First-principles data

With PET-OMat-S (machine-learned potential), we obtain for W_Mo in AlCoMoTi [F-43m] (1 in 8) an energy of substitution of 0.2 eV.
With DFT-r2SCAN, we obtain for Ni_Cu in Al3CuRh4 [Pmmm] (1 in 4) an energy of substitution of 0.3 eV.
With BEEF-vdW, we obtain for Zr substituting for Ti (site 1 of 2) in HfTi4Se8Te2 [P-3m1] (1 in 12) (remark: doubtful: it includes the strain energy of another functional's geometry) an energy of substitution of -0.7 eV.
Calculations on Cd_Bi in Bi3Zr4 [I-43d] (1 in 12) with DFT-HSE06 yield an energy of substitution of 0.9 eV.
With vdW-DF2, we obtain for Zr_Y in YMg2 [I41/amd] (1 in 8) (remark: doubtful: it includes the strain energy of another functional's geometry) an energy of substitution of 0.4 eV.
Calculations on In_Al (8-fold site) in Al3Rh2Ru [P4/mmm] (1 in 12) with AM05 (remark: doubtful: it includes the strain energy of another functional's geometry) yield an energy of substitution of 1.9 eV.
With DFT-HSE06, we obtain for Pb substituting for Sb in a sheet of GeSbTe3 (1 in 8) (remark: doubtful: it includes the strain energy of another functional's geometry) an energy of substitution of 0.0 eV.
Calculations on Pd_Co (site 1 of 2) in Co6WNb [P-6m2] (1 in 18) with SevenNet-0 (machine-learned potential) yield an energy of substitution of 0.1 eV.
With r2SCAN+rVV10, we obtain for P substituting for O in Ca6Mg2O [Fm-3m] (1 in 4) an energy of substitution of 3.5 eV.
Calculations on Pb_Sn (site 3 of 5) in Sn7GeO8 [P4mm] (1 in 14) with revTPSS (remark: doubtful: it includes the strain energy of another functional's geometry) yield an energy of substitution of 0.4 eV.
Calculations on As_Se (site 2 of 3) in a sheet of PtSSe (1 in 9) with r2SCAN+D3(BJ) (remark: doubtful: it includes the strain energy of another functional's geometry) yield an energy of substitution of 1.2 eV.
With DFT-HSE06, we obtain for As_P (6-fold site) in Zn4KP3 [R-3m] (1 in 12) (remark: doubtful: it includes the strain energy of another functional's geometry) an energy of substitution of -0.1 eV.